Crystal, System, Theory, Remark, "Bulk-to-segregation-site energy difference for the solute, substitutional in bulk NiSi2 as reference (negative = exothermic segregation) [eV]"
Ti substituting for Si at the Σ5 (210)[001] symmetric tilt grain boundary in fluorite NiSi2, "substituting for Si 1.9 Å from the boundary plane, one solute atom per 1.30 nm²", r2SCAN meta-GGA, not checked against measurements, -0.52